Relaxed structures from a DFT study of these cases:
- C on Si's site with added H near the interface of SiO2 on the polar faces of 4H-SiC
- C on Si's site near the interface of SiO2 on the polar faces of 4H-SiC

They can include metastable forms and reference structures, such as a clean host or a free molecule. Learned potentials proposed many of the starting structures, and made any amorphous part.

A periodic cell (C92H9O63Si119, charge +2, net moment 1 μB), relaxed in HSE06:
283
Lattice="11.0972 0 0 -0.4268 11.089 0 -0.8096 0.6209 25.9901" pbc="T T T"
O 9.672 5.645 0.373
C 4.162 4.673 0.512
C 8.165 9.009 0.503
C 4.976 1.668 0.644
C 6.253 7.018 0.59
C 3.211 7.632 0.607
C 10.85 0.03 0.744
C 7.997 1.053 0.724
C 7.146 3.956 0.725
C 2.336 10.531 0.729
C 1.951 2.349 0.763
C 10.106 2.974 0.82
C 1.1 5.249 0.779
C 0.159 8.216 0.754
C 5.309 9.86 0.759
C 7.537 7.72 1.012
Si 2.848 5.85 1.201
Si 7.033 10.347 1.243
Si 6.652 2.21 1.341
Si 3.683 2.918 1.254
Si 8.859 4.245 1.337
Si 5.865 5.217 1.274
Si 4.902 8.135 1.318
Si 1.9 8.791 1.33
Si 1.476 0.622 1.373
Si 0.696 3.529 1.434
Si -0.158 6.515 1.388
Si 9.919 9.39 1.353
Si 4.048 11.064 1.359
Si 9.677 1.296 1.512
C 8.203 7.361 2.087
C 2.812 5.831 3.129
C 1.501 0.639 3.244
C 6.643 2.146 3.213
C 3.667 2.891 3.162
C 8.808 4.361 3.198
C 5.801 5.119 3.173
C -0.207 6.527 3.237
C 4.928 8.061 3.195
C 1.931 8.78 3.207
C 10.014 9.474 3.243
C 7.078 10.272 3.163
C 4.066 11.027 3.225
C 9.644 1.349 3.332
C 0.674 3.576 3.285
C 7.935 7.261 3.467
Si 6.211 0.41 3.847
Si 5.356 3.383 3.836
Si 2.394 4.111 3.84
Si 4.506 6.333 3.83
Si 1.537 7.045 3.833
Si 3.218 1.165 3.857
Si 0.252 1.862 3.933
Si 8.351 2.608 3.869
Si 10.501 4.813 3.902
Si 7.488 5.524 3.918
Si 6.618 8.557 3.888
Si 3.639 9.292 3.856
Si 0.64 10.001 3.869
Si 8.759 10.713 3.907
Si 9.661 7.776 3.965
C 6.206 0.401 5.734
C 3.216 1.156 5.75
C 8.338 2.619 5.746
C 5.349 3.368 5.729
C 2.382 4.109 5.734
C 4.497 6.328 5.725
C 1.523 7.049 5.726
C 3.638 9.284 5.744
C 0.236 1.874 5.794
C 10.477 4.831 5.768
C 7.48 5.553 5.78
C 9.647 7.789 5.818
C 6.616 8.553 5.763
C 0.651 10.01 5.76
C 8.755 10.727 5.779
Si 1.516 0.647 6.406
Si 9.612 1.373 6.386
Si 6.621 2.123 6.369
Si 3.649 2.874 6.389
Si 0.677 3.607 6.388
Si 8.769 4.333 6.396
Si 5.761 5.089 6.38
Si 2.8 5.827 6.384
Si -0.171 6.554 6.398
Si 7.904 7.307 6.383
Si 4.912 8.051 6.388
Si 1.936 8.779 6.383
Si 10.05 9.517 6.423
Si 7.045 10.264 6.412
Si 4.069 11.009 6.386
C 6.61 2.111 8.248
C 7.888 7.316 8.246
C 1.507 0.651 8.287
C 9.602 1.375 8.252
C 3.643 2.869 8.28
C 0.674 3.61 8.257
C 8.763 4.336 8.258
C 5.75 5.095 8.25
C 2.787 5.826 8.275
C -0.179 6.559 8.258
C 4.909 8.048 8.271
C 1.932 8.778 8.27
C 10.039 9.523 8.293
C 7.039 10.268 8.292
C 4.062 11.004 8.277
Si 7.016 3.84 8.842
Si 9.19 6.098 8.837
Si 7.899 0.904 8.922
Si 4.91 1.635 8.94
Si 1.938 2.382 8.926
Si 10.069 3.087 8.857
Si 4.058 4.591 8.925
Si 1.083 5.326 8.922
Si 6.187 6.816 8.9
Si 3.212 7.549 8.923
Si 0.225 8.285 8.91
Si 8.32 9.033 8.914
Si 5.332 9.769 8.93
Si 2.358 10.505 8.915
Si -0.638 11.253 8.915
C 10.072 3.078 10.711
C 6.999 3.831 10.688
C 9.18 6.106 10.678
C 7.894 0.909 10.826
C 1.927 2.393 10.826
C 4.055 4.593 10.826
C 1.071 5.326 10.822
C 6.182 6.815 10.791
C 3.209 7.551 10.823
C 0.212 8.28 10.793
C 8.31 9.032 10.802
C 5.324 9.769 10.829
C 2.345 10.508 10.8
C -0.651 11.261 10.799
C 4.898 1.634 10.866
Si 8.75 4.338 11.097
Si 1.489 0.66 11.408
Si 5.787 5.077 11.397
Si -0.24 6.546 11.403
Si 7.898 7.285 11.397
Si 1.913 8.784 11.422
Si 10.028 9.528 11.398
Si 7.033 10.268 11.448
Si 9.602 1.411 11.456
Si 6.621 2.149 11.458
Si 3.618 2.884 11.504
Si 0.622 3.606 11.458
Si 2.781 5.827 11.46
Si 4.915 8.045 11.472
Si 4.036 10.983 11.484
C 8.748 4.324 12.818
C 1.484 0.663 13.264
C 5.827 5.067 13.278
C -0.276 6.518 13.302
C 7.91 7.255 13.291
C 1.886 8.781 13.294
C 10.022 9.543 13.264
C 7.023 10.27 13.339
C 9.589 1.438 13.423
C 6.629 2.163 13.39
C 0.573 3.612 13.403
C 2.794 5.843 13.362
C 4.926 8.04 13.414
C 4.023 10.965 13.408
C 3.591 2.905 13.466
Si 10.204 4.777 13.845
Si 7.649 5.421 13.797
Si 8.366 2.867 13.875
Si 4.561 6.282 13.93
Si 1.43 7.056 13.895
Si 9.604 7.801 13.854
Si 0.622 10.03 13.877
Si 8.736 10.763 13.93
Si 6.167 0.419 13.976
Si 3.164 1.132 13.97
Si 0.227 1.862 13.977
Si 5.355 3.4 13.966
Si 2.252 4.18 14.04
Si 6.67 8.513 13.966
Si 3.559 9.2 14.037
C 8.734 4.391 15.134
H 1.271 7.131 15.343
O 9.542 7.938 15.486
O 0.66 10.198 15.522
O 6.009 0.449 15.597
O 2.937 1.011 15.605
O 0.41 1.652 15.64
O 5.504 3.611 15.602
O 4.779 6.143 15.564
O 6.99 8.556 15.6
O 8.739 10.507 15.562
O 1.984 4.465 15.658
O 3.32 8.925 15.661
Si 8.488 8.998 16.125
Si 1.498 0.534 16.2
H 8.72 4.438 16.219
Si 5.162 4.891 16.526
H 10.366 1.79 17.021
Si 6.157 0.792 17.15
Si 2.381 5.114 17.092
O 2.444 6.726 17.097
Si 3.013 8.241 17.107
O 7.38 1.829 17.302
O 3.856 4.533 17.417
O 6.231 5.266 17.675
O 8.725 8.954 17.702
O 4.83 1.495 17.799
O 1.128 11.478 17.813
O 9.972 1.596 17.883
O 4.423 8.266 17.889
O 5.996 10.462 17.908
O 1.941 9.053 18.023
Si 8.567 2.196 18.329
O 1.467 4.6 18.329
O 8.674 3.804 18.538
O 8.905 6.492 18.723
Si 5.533 9.112 18.662
Si 8.332 7.992 18.929
Si 1.345 10.274 18.884
O 6.72 8.092 19.032
Si 4.489 2.28 19.175
Si 5.83 5.063 19.266
O 2.938 2.67 19.376
O 5.448 3.508 19.488
Si 8.642 5.096 19.508
O 8.142 1.456 19.711
Si 1.8 3.769 19.684
H 4.771 5.958 19.724
O 0 9.972 19.716
O 4.889 9.617 20.08
O 2.422 10.622 20.09
O 0.454 3.031 20.212
O 7.169 5.267 20.155
O 4.861 1.196 20.342
O 8.947 8.582 20.291
Si 3.936 10.793 20.552
O 9.715 4.873 20.698
Si 9.989 9.664 20.849
O 2.261 4.767 20.916
Si 8.621 1.175 21.202
Si -0.595 3.599 21.314
O 9.164 10.981 21.305
O 9.438 2.465 21.735
O 0.718 6.644 21.985
O 7.23 0.958 22.075
O -0.434 9.006 22.177
Si 1.498 5.248 22.267
O 4.259 10.763 22.256
O 0.316 4.149 22.564
H 3.593 10.453 22.929
Si -0.003 7.686 22.971
Si 5.607 11.62 23.028
O 2.466 5.529 23.548
O 9.77 7.029 23.746
O 5.224 1.595 23.861
O 1.106 8.026 24.107
O 6.078 10.534 24.076
O 4.096 3.729 24.201
O 3.948 8.23 24.17
O 6.767 8.179 24.183
O 8.671 10.464 24.233
O 9.824 2.065 24.322
O 8.777 4.546 24.293
O 5.056 6.021 24.266
O 2.46 10.158 24.252
O 0.018 11.219 24.32
O 2.644 1.59 24.364
Si 3.665 5.205 24.597
Si 5.341 7.548 24.715
Si 7.31 9.678 24.665
Si 4.068 2.255 24.773
Si 9.617 5.838 24.822
Si 2.47 8.584 24.755
Si 1.515 11.327 24.89
Si 9.648 11.634 24.866
Si 8.847 3.099 25.095
O 7.501 2.115 25.332
O 0.04 5.597 25.354
H 6.325 4.535 25.622
H 1.038 3.012 25.662
H -0.636 8.836 25.651
H 4.476 10.482 25.658

A periodic cell (C92H9O63Si119, charge +1), relaxed in HSE06:
283
Lattice="11.0972 0 0 -0.4268 11.089 0 -0.8096 0.6209 25.9901" pbc="T T T"
C 4.115 4.656 0.538
C 3.177 7.614 0.648
C 7.972 1.03 0.731
C 4.934 1.633 0.666
C 1.044 5.25 0.71
C 9.368 5.868 0.692
C 10.831 0.041 0.809
C 1.906 2.351 0.773
C 10.056 2.969 0.784
C 7.059 3.884 0.789
C 0.172 8.254 0.811
C 5.274 9.838 0.803
C 2.311 10.547 0.776
C 6.32 6.989 0.855
C 8.139 8.847 0.857
H 8.559 6.524 1.003
Si 2.784 5.835 1.192
Si 3.642 2.898 1.26
Si 5.795 5.151 1.344
Si 6.976 10.354 1.315
Si 1.453 0.635 1.407
Si 6.592 2.172 1.366
Si 0.633 3.547 1.391
Si 8.79 4.224 1.364
Si -0.156 6.527 1.411
Si 4.836 8.136 1.383
Si 1.884 8.812 1.361
Si 9.95 9.429 1.433
Si 4.008 11.06 1.389
Si 9.644 1.319 1.515
C 7.489 7.674 1.545
C 7.795 7.383 3.012
C 2.736 5.846 3.133
C 6.582 2.162 3.243
C 3.611 2.902 3.176
C 8.732 4.367 3.232
C 5.706 5.116 3.209
C 4.839 8.093 3.241
C 1.882 8.808 3.241
C 7.007 10.341 3.208
C 1.456 0.667 3.276
C 9.589 1.391 3.341
C 0.613 3.606 3.263
C -0.245 6.566 3.263
C 9.984 9.53 3.282
C 4.016 11.046 3.26
Si 2.33 4.128 3.833
Si 7.414 5.615 3.787
Si 4.423 6.349 3.839
Si 9.55 7.815 3.83
Si 6.53 8.625 3.844
Si 6.144 0.454 3.885
Si 3.167 1.188 3.876
Si 0.199 1.897 3.932
Si 8.286 2.644 3.893
Si 5.296 3.39 3.858
Si 10.436 4.842 3.884
Si 1.475 7.076 3.857
Si 3.57 9.324 3.891
Si 0.605 10.031 3.899
Si 8.708 10.764 3.918
C 5.302 3.389 5.745
C 2.332 4.131 5.734
C 7.436 5.623 5.689
C 4.436 6.352 5.727
C 1.475 7.079 5.742
C 9.55 7.804 5.72
C 6.578 8.571 5.722
C 6.153 0.427 5.763
C 3.17 1.18 5.768
C 0.188 1.901 5.797
C 8.283 2.643 5.765
C 10.433 4.851 5.755
C 3.588 9.314 5.77
C 0.606 10.033 5.78
C 8.707 10.763 5.782
Si 5.722 5.124 6.347
Si 1.468 0.674 6.414
Si 9.566 1.406 6.39
Si 6.574 2.148 6.386
Si 3.601 2.9 6.396
Si 0.629 3.633 6.383
Si 8.716 4.375 6.355
Si 2.745 5.849 6.387
Si -0.237 6.581 6.355
Si 7.85 7.333 6.353
Si 4.865 8.073 6.375
Si 1.889 8.802 6.4
Si 9.991 9.531 6.39
Si 7.001 10.289 6.402
Si 4.02 11.036 6.406
C 8.717 4.369 8.229
C 5.721 5.122 8.226
C -0.227 6.591 8.228
C 7.85 7.34 8.221
C 1.468 0.676 8.293
C 9.565 1.398 8.253
C 6.571 2.134 8.258
C 3.604 2.893 8.285
C 0.634 3.636 8.252
C 2.748 5.85 8.275
C 4.877 8.072 8.26
C 1.896 8.803 8.28
C 9.998 9.536 8.269
C 7.002 10.285 8.283
C 4.023 11.029 8.291
Si 10.029 3.114 8.844
Si 6.983 3.867 8.831
Si 9.152 6.122 8.817
Si 7.864 0.925 8.918
Si 4.873 1.66 8.946
Si 1.899 2.409 8.928
Si 4.026 4.617 8.914
Si 1.041 5.354 8.907
Si 6.155 6.838 8.885
Si 3.179 7.572 8.918
Si 0.186 8.306 8.899
Si 8.286 9.051 8.9
Si 5.297 9.791 8.927
Si 2.321 10.529 8.922
Si -0.676 11.271 8.906
C 10.044 3.099 10.7
C 6.976 3.854 10.676
C 9.155 6.126 10.66
C 7.87 0.927 10.82
C 1.9 2.416 10.827
C 4.032 4.615 10.815
C 1.044 5.348 10.811
C 6.159 6.836 10.775
C 3.187 7.573 10.817
C 0.186 8.3 10.784
C 8.288 9.049 10.789
C 5.302 9.789 10.823
C 2.32 10.53 10.804
C -0.677 11.278 10.792
C 4.872 1.656 10.866
Si 8.725 4.36 11.088
Si 1.464 0.681 11.408
Si 6.599 2.17 11.449
Si 5.766 5.098 11.384
Si -0.265 6.565 11.393
Si 7.875 7.303 11.383
Si 1.89 8.803 11.419
Si 10.007 9.547 11.393
Si 7.014 10.284 11.439
Si 9.58 1.431 11.453
Si 3.594 2.908 11.5
Si 0.595 3.627 11.456
Si 2.758 5.848 11.451
Si 4.895 8.065 11.464
Si 4.016 11.003 11.484
C 8.735 4.341 12.809
C 1.471 0.681 13.262
C 5.814 5.084 13.259
C -0.289 6.533 13.288
C 7.897 7.271 13.273
C 1.874 8.798 13.291
C 10.013 9.56 13.258
C 7.017 10.282 13.323
C 9.579 1.455 13.425
C 6.617 2.181 13.374
C 0.559 3.629 13.407
C 2.78 5.861 13.353
C 4.916 8.057 13.4
C 4.017 10.983 13.405
C 3.578 2.926 13.456
Si 10.188 4.795 13.84
Si 7.634 5.439 13.785
Si 9.592 7.815 13.837
Si 8.352 2.885 13.869
Si 4.553 6.299 13.918
Si 1.416 7.072 13.892
Si 0.615 10.049 13.882
Si 8.726 10.776 13.927
Si 6.17 0.433 13.966
Si 3.157 1.151 13.96
Si 0.221 1.875 13.995
Si 5.346 3.417 13.955
Si 2.243 4.199 14.041
Si 6.662 8.527 13.956
Si 3.553 9.215 14.035
C 8.714 4.41 15.125
H 1.256 7.138 15.339
O 4.8 6.161 15.544
O 9.54 7.94 15.465
O 0.671 10.215 15.525
O 6.085 0.454 15.582
O 2.95 1.033 15.588
O 5.516 3.629 15.583
O 6.995 8.558 15.584
O 8.735 10.508 15.555
O 0.424 1.655 15.653
O 1.996 4.484 15.657
O 3.329 8.935 15.651
Si 8.49 8.997 16.121
Si 1.53 0.543 16.218
H 8.696 4.449 16.211
Si 5.194 4.914 16.513
H 10.402 1.743 17.119
Si 2.409 5.134 17.093
O 2.444 6.748 17.084
Si 3.083 8.242 17.113
Si 6.239 0.733 17.151
O 7.463 1.758 17.361
O 3.889 4.573 17.399
O 6.284 5.269 17.645
O 8.763 8.93 17.686
O 4.902 1.43 17.757
O 4.539 8.179 17.798
O 1.235 11.489 17.817
O 6.088 10.383 17.852
O 10.029 1.52 17.98
O 2.091 9.094 18.067
O 1.529 4.584 18.335
Si 8.622 2.138 18.418
O 8.737 3.76 18.533
Si 5.593 9.053 18.635
O 8.971 6.469 18.727
Si 8.405 7.976 18.934
Si 1.499 10.322 18.938
O 6.794 8.054 19.042
Si 4.574 2.201 19.145
Si 5.893 5.027 19.24
O 3.011 2.583 19.267
O 5.498 3.474 19.404
Si 8.712 5.061 19.499
Si 1.919 3.696 19.645
H 4.844 5.923 19.715
O 0.093 10.031 19.672
O 8.199 1.448 19.825
O 4.893 9.552 19.99
O 7.232 5.216 20.133
O 0.563 3.007 20.198
O 2.541 10.654 20.16
O 4.984 1.163 20.308
O 9.066 8.599 20.258
O 9.8 4.84 20.669
Si 4.09 10.758 20.671
Si -0.981 9.68 20.82
O 2.5 4.623 20.875
Si 8.714 1.153 21.318
Si -0.476 3.595 21.3
O 9.277 10.956 21.365
O 1.17 6.697 21.745
O 9.595 2.447 21.762
O -0.202 8.984 22.066
Si 1.732 5.232 22.165
O 4.563 10.657 22.227
O 7.399 0.918 22.273
O 0.469 4.229 22.488
Si 0.276 7.611 22.731
Si 5.655 11.494 23.092
O 10.085 6.713 23.169
O 2.616 5.491 23.508
O 5.23 1.515 23.883
O 1.208 7.904 24.038
O 8.945 4.361 24.085
O 9.746 1.914 24.339
O 4.175 3.695 24.272
O 6.739 8.177 24.326
O 6.177 10.601 24.342
O 2.622 1.58 24.394
Si 9.718 5.776 24.416
O 3.999 8.197 24.381
O 2.418 10.115 24.368
O 0.001 11.169 24.379
O 5.125 6.005 24.475
O 8.706 10.258 24.534
Si 3.718 5.167 24.649
Si 4.086 2.189 24.769
Si 2.472 8.56 24.789
Si 5.379 7.535 24.921
Si 7.276 9.595 24.927
Si 1.507 11.308 24.923
Si 9.641 11.544 24.954
Si 8.832 3.049 25.05
O 0.003 5.598 25.289
O 8.66 6.642 25.288
O 7.44 2.126 25.357
H 1.015 2.983 25.669
H 6.254 4.49 25.687
H -0.662 8.856 25.708
H 4.433 10.469 25.702

A periodic cell (C92H9O63Si119, net moment 1 μB), relaxed in HSE06:
283
Lattice="11.0972 0 0 -0.4268 11.089 0 -0.8096 0.6209 25.9901" pbc="T T T"
C 4.117 4.655 0.536
C 7.964 1.04 0.743
C 4.936 1.633 0.67
C 1.048 5.251 0.718
C 9.36 5.88 0.705
C 3.167 7.62 0.656
C 10.831 0.041 0.809
C 1.908 2.351 0.777
C 10.058 2.972 0.789
C 7.058 3.887 0.796
C 0.172 8.255 0.818
C 5.278 9.836 0.809
C 2.311 10.547 0.78
C 6.277 6.981 0.853
C 8.145 8.893 0.852
H 8.565 6.556 1.014
Si 2.788 5.841 1.191
Si 3.645 2.901 1.257
Si 5.803 5.168 1.337
Si 6.995 10.34 1.313
Si 1.45 0.633 1.405
Si 6.598 2.177 1.367
Si 0.633 3.548 1.392
Si 8.789 4.236 1.366
Si -0.161 6.527 1.412
Si 4.855 8.118 1.379
Si 1.881 8.808 1.361
Si 9.934 9.421 1.422
Si 4.015 11.053 1.39
Si 9.638 1.319 1.514
C 7.448 7.712 1.575
C 2.742 5.846 3.137
C 7.79 7.39 3.067
C 6.582 2.162 3.248
C 3.614 2.903 3.178
C 8.734 4.361 3.239
C 5.715 5.119 3.212
C 4.84 8.093 3.249
C 1.883 8.808 3.245
C 7.005 10.34 3.218
C 1.456 0.665 3.278
C 9.59 1.387 3.345
C 0.616 3.604 3.267
C -0.237 6.564 3.267
C 9.981 9.523 3.281
C 4.015 11.046 3.263
Si 2.333 4.129 3.829
Si 7.428 5.629 3.787
Si 4.432 6.354 3.835
Si 9.536 7.801 3.827
Si 6.55 8.604 3.839
Si 6.149 0.448 3.881
Si 3.169 1.187 3.871
Si 0.199 1.895 3.928
Si 8.288 2.642 3.889
Si 5.302 3.396 3.853
Si 10.437 4.842 3.88
Si 1.477 7.074 3.852
Si 3.576 9.32 3.886
Si 0.599 10.025 3.892
Si 8.704 10.756 3.913
C 5.302 3.391 5.748
C 2.332 4.131 5.736
C 7.437 5.623 5.699
C 4.438 6.353 5.732
C 1.476 7.079 5.744
C 9.551 7.803 5.728
C 6.57 8.578 5.737
C 6.152 0.429 5.767
C 3.169 1.182 5.769
C 0.188 1.901 5.799
C 8.284 2.643 5.767
C 10.434 4.851 5.758
C 3.586 9.315 5.773
C 0.604 10.033 5.781
C 8.706 10.762 5.786
Si 5.724 5.126 6.343
Si 1.467 0.673 6.408
Si 9.565 1.404 6.385
Si 6.574 2.149 6.381
Si 3.602 2.901 6.39
Si 0.629 3.634 6.377
Si 8.715 4.377 6.352
Si 2.747 5.851 6.382
Si -0.238 6.583 6.351
Si 7.845 7.339 6.35
Si 4.867 8.077 6.374
Si 1.889 8.803 6.394
Si 9.989 9.53 6.385
Si 6.997 10.287 6.401
Si 4.02 11.036 6.4
C 8.718 4.369 8.234
C 5.721 5.123 8.23
C -0.227 6.591 8.231
C 7.849 7.341 8.226
C 1.468 0.676 8.294
C 9.565 1.398 8.255
C 6.571 2.135 8.26
C 3.604 2.894 8.286
C 0.634 3.636 8.253
C 2.748 5.85 8.277
C 4.874 8.073 8.266
C 1.894 8.803 8.281
C 9.997 9.536 8.271
C 7.001 10.288 8.289
C 4.022 11.03 8.292
Si 10.029 3.114 8.841
Si 6.983 3.868 8.828
Si 9.15 6.123 8.814
Si 7.864 0.926 8.915
Si 4.873 1.66 8.941
Si 1.899 2.409 8.923
Si 4.026 4.617 8.91
Si 1.04 5.355 8.903
Si 6.154 6.84 8.882
Si 3.177 7.573 8.916
Si 0.185 8.306 8.896
Si 8.285 9.052 8.898
Si 5.297 9.792 8.924
Si 2.32 10.529 8.918
Si -0.676 11.271 8.902
C 10.044 3.099 10.701
C 6.976 3.855 10.678
C 9.155 6.126 10.662
C 7.87 0.928 10.823
C 1.9 2.416 10.827
C 4.032 4.616 10.816
C 1.044 5.348 10.812
C 6.158 6.836 10.777
C 3.185 7.573 10.819
C 0.185 8.3 10.785
C 8.287 9.05 10.791
C 5.301 9.79 10.825
C 2.32 10.53 10.804
C -0.677 11.278 10.793
C 4.872 1.656 10.867
Si 8.725 4.361 11.085
Si 1.463 0.681 11.405
Si 9.58 1.431 11.449
Si 6.599 2.171 11.446
Si 5.765 5.099 11.382
Si 2.757 5.848 11.448
Si -0.266 6.566 11.389
Si 7.875 7.304 11.38
Si 1.889 8.804 11.416
Si 10.006 9.547 11.39
Si 7.013 10.285 11.436
Si 3.594 2.908 11.497
Si 0.595 3.627 11.453
Si 4.894 8.065 11.461
Si 4.015 11.004 11.481
C 8.735 4.341 12.808
C 1.471 0.681 13.262
C 5.814 5.084 13.26
C -0.289 6.533 13.288
C 7.897 7.271 13.273
C 1.874 8.798 13.291
C 10.012 9.56 13.258
C 7.016 10.282 13.324
C 9.578 1.455 13.427
C 6.617 2.181 13.375
C 0.559 3.629 13.407
C 2.78 5.861 13.353
C 4.915 8.057 13.401
C 4.017 10.983 13.405
C 3.578 2.926 13.457
Si 10.188 4.795 13.838
Si 7.634 5.439 13.783
Si 9.592 7.815 13.835
Si 8.352 2.885 13.867
Si 4.553 6.3 13.916
Si 1.416 7.073 13.889
Si 0.614 10.049 13.88
Si 8.725 10.776 13.926
Si 6.169 0.433 13.963
Si 3.157 1.151 13.959
Si 0.22 1.875 13.994
Si 5.345 3.418 13.953
Si 2.243 4.199 14.039
Si 6.662 8.528 13.954
Si 3.552 9.216 14.032
C 8.714 4.41 15.125
H 1.256 7.139 15.337
O 4.799 6.162 15.543
O 9.539 7.939 15.464
O 0.67 10.214 15.524
O 6.085 0.451 15.581
O 2.95 1.032 15.588
O 5.515 3.63 15.583
O 6.993 8.557 15.583
O 8.735 10.507 15.555
O 0.424 1.654 15.654
O 1.996 4.484 15.657
O 3.329 8.936 15.65
Si 8.489 8.996 16.119
Si 1.529 0.542 16.218
H 8.698 4.449 16.21
Si 5.193 4.915 16.511
Si 6.238 0.733 17.149
H 10.399 1.744 17.111
Si 2.408 5.134 17.091
O 2.445 6.749 17.084
Si 3.084 8.242 17.111
O 7.464 1.756 17.36
O 3.889 4.575 17.398
O 6.283 5.271 17.644
O 4.901 1.434 17.75
O 8.761 8.927 17.684
O 4.541 8.178 17.794
O 1.234 11.485 17.817
O 6.085 10.384 17.852
O 10.029 1.522 17.974
O 2.094 9.094 18.068
O 1.527 4.584 18.331
Si 8.622 2.136 18.419
O 8.733 3.759 18.53
Si 5.591 9.054 18.637
O 8.966 6.466 18.724
Si 8.405 7.975 18.935
Si 1.499 10.32 18.942
O 6.793 8.055 19.041
Si 4.572 2.2 19.141
Si 5.893 5.026 19.239
O 3.009 2.584 19.259
O 5.497 3.473 19.399
Si 8.712 5.058 19.499
Si 1.917 3.697 19.644
H 4.844 5.923 19.714
O 0.093 10.024 19.669
O 8.201 1.443 19.822
O 4.886 9.551 19.987
O 7.231 5.214 20.131
O 0.561 3.006 20.19
O 2.541 10.656 20.16
O 4.983 1.161 20.298
O 9.067 8.595 20.255
O 9.803 4.837 20.663
Si 4.09 10.759 20.677
Si -0.979 9.674 20.825
O 2.5 4.624 20.869
Si 8.711 1.148 21.321
Si -0.474 3.592 21.3
O 9.279 10.954 21.354
O 1.168 6.691 21.74
O 9.595 2.444 21.752
O -0.199 8.974 22.063
Si 1.735 5.23 22.168
O 4.566 10.661 22.225
O 7.394 0.917 22.263
O 0.476 4.22 22.48
Si 0.28 7.603 22.741
Si 5.66 11.49 23.106
O 10.091 6.702 23.17
O 2.617 5.484 23.504
O 5.232 1.517 23.879
O 1.214 7.899 24.036
O 8.953 4.36 24.084
O 9.749 1.919 24.337
O 4.165 3.688 24.266
O 6.732 8.18 24.344
O 6.187 10.596 24.338
O 2.63 1.571 24.394
Si 9.717 5.777 24.431
O 5.126 5.999 24.444
O 3.993 8.18 24.383
O 2.413 10.108 24.367
O 0.004 11.178 24.377
O 8.708 10.271 24.503
Si 3.725 5.166 24.649
Si 4.09 2.187 24.777
Si 2.475 8.556 24.804
Si 5.379 7.521 24.944
Si 7.29 9.594 24.949
Si 1.509 11.303 24.93
Si 9.64 11.546 24.954
Si 8.834 3.052 25.058
O 0.007 5.598 25.293
O 8.661 6.645 25.288
O 7.444 2.133 25.358
H 1.015 2.984 25.673
H 6.258 4.494 25.693
H -0.662 8.852 25.714
H 4.439 10.468 25.708
